compound  symmetry  case  theory  result
Hf2ZrGe3Sb2Te  P4/nmm  -  r2SCAN+rVV10  mean surface energy of the equilibrium shape 0.62 J/m²; share of the equilibrium shape on its main form of face 69 %; flatness of the equilibrium shape 4.56; elongation of the equilibrium shape 1; sphericity of the equilibrium shape 0.65; formation energy of a 5 nm particle -0.523 eV per atom
La4Cu2Te3  C2/m  (10-1) facet  r2SCAN  surface energy 0.6 J/m2